Simulation summary

| Formula | Symmetry | Functional | Result |
|---|---|---|---|
| Li2Cd2O3 | C2/m | r2SCAN shifted to the HSE06 gap | long-wavelength refractive index 2.06; electronic contribution to the dielectric constant 4.26; real part of the complex refractive index at 589 nm 2.18; long-wavelength birefringence 0.134; birefringence at 589 nm 0.172; absorption threshold for vertical transitions at α = 1 μm⁻¹ 2.63 eV |
| TiTaSi2Sb2 | P4mm, no. 99 | DFT (r2SCAN) | ρ × λ (worst axis) 55.8 ×10⁻¹⁶ Ω m² |
| Zr3CoAl3Sn2 | P-62m, no. 189 | DFT (r2SCAN) | R(450 nm) 49 %; R(550 nm) 49 %; R(633 nm) 53 %; R(650 nm) 54 % |
| Sc4Ta2Ge3C3 | C2/c, no. 15 | DFT (r2SCAN) | average partial charge on scandium by Bader partitioning 1.62 e; average partial charge on tantalum by Bader partitioning 1.54 e; average partial charge on germanium by Bader partitioning -1.09 e; average partial charge on carbon by Bader partitioning -2.09 e |